Calculated properties

LAK on r2SCAN geometries predicts that an O atom (bonded to 1 In, 1 Ga and 1 Zn at 1.81 to 2.12 Å) in amorphous InGaZnO4 (cooled at 270 K/ps) (defect-free, quenched sample 2) (remark: such values missed their lab check; a learned potential made the glass) has a ¹⁷O quadrupolar coupling constant C_Q of 4.94 MHz.